DFT results

Ni-Al compound Ni2Al3 (P-3m1), molybdenum dopant on an aluminum site, the lowest of the inequivalent sites; DFT-r2SCAN (remark: not checked against measurements); solution energy (against bulk Mo and bulk Al): 2.43 eV
an extra Mo atom in amorphous Y2O3, charge 0, mean over cells' lowest sites; DD-PBE0 on r2SCAN geometries (remark: not checked against measurements; a learned potential made the glass; charge or spin leaves the guest in some cells; the glass settled further in some cells); solution energy (against a free Mo atom): -1.49 eV
ZrSi2 (Cmcm), Cr on Zr's site, rich limits set by the pure elements or spontaneous vacancies, ignoring other compounds; PBEsol on r2SCAN geometries (remark: not checked against measurements; may not be converged with the cell's size); solution energy (Zr-rich, Cr from bulk Cr): 3.01 eV; solution energy (Si-rich, Cr from bulk Cr): 0.73 eV
TaSi2 (P6222), N trapped at a vacancy of Si, N next to 1 Si and 2 Ta, including the vacancy's formation, N taken from N2 gas, removed Si referred to the pure element; PBEsol on rescaled r2SCAN geometries (remark: not checked against measurements); solution energy (without zero-point energy): 2.62 eV; solution energy (with zero-point energy from r2SCAN): 2.64 eV